With r²SCAN+rVV10, we obtain for HfMnPtTi (space group P4mm) an enthalpy of formation of -0.6 eV/atom.

Calculations on O3SiZn (space group Ibam) with WC (remark: doubtful: it includes the strain energy of another functional's geometry) yield an enthalpy of formation of -2.3 eV/atom. In the lab, O3SiZn (phase not stated) shows a formation enthalpy of -1260 kJ/mol, or -2.612 eV/atom (298 K).